DFT results

When the point defect Sb_Si (site 2 of 2) in monoclinic SnSi2N4 (P21/m) (1 out of 8) is calculated with r2SCAN (remark: doubtful), the substitution energy is 6.0 eV.
We ran PBEsol on KTlCr2F6 (Fm-3m) and found that its lattice constant a is 8.287 Å.
When the point defect Te_In× in hexagonal indium monotelluride (InTe) (P63/mmc) (32-atom simulation cell) is calculated with PBE+D3(BJ), the calculated gap between filled and empty levels is 0.000 eV.
When cubic titanium disulfide (Fd-3m) is calculated with PBE, the formation energy is -1.3 eV/atom. When TiS2 (P-3m1) is measured, the formation enthalpy is -400.8 kJ/mol (298.15 K).
When CuPt-ordered In2PAs (R3m) is calculated with PET-MAD-S 1.6 (machine-learned potential), the formation energy is -0.4 eV/atom.
We ran PBE on the (010) surface plane of orthorhombic CdHgZnTe3 (cadmium mercury zinc telluride) (Imm2) (slab thickness = 9.0 Å) and found that its calculated smallest direct gap is 1.170 eV.
We ran AM05 on the point defect N_Si in diamond cubic silicon (Fd-3m) (1 out of 54) (remark: doubtful: it includes the strain energy of another functional's geometry) and found that its substitution energy is 1.1 eV.
We ran PBE on monoclinic CoIrNi2Si8 (cobalt iridium nickel silicide) (C2/m) (remark: doubtful: it includes the strain energy of another functional's geometry) and found that its energy of mixing from CoNiSi4 and IrNiSi4 in the R-3m structure is 0.087 meV/atom.